First-principles data

Boltzmann equation in r²SCAN+rVV10 gives NaAgIn2Se4 (P2/c, #13) a ratio of the best direction's lattice thermal conductivity to the worst's at 300 K by the Boltzmann equation in r2SCAN of 1.44, a lattice thermal conductivity in its worst direction at 300 K by the Boltzmann equation in r2SCAN of 0.69 W/(m K), a mean width of the phonons, as a share of their frequency, at 300 K by the Boltzmann equation in r2SCAN of 6.69 % and a mean lattice thermal conductivity at 300 K by the Boltzmann equation in r2SCAN of 0.88 W/(m K).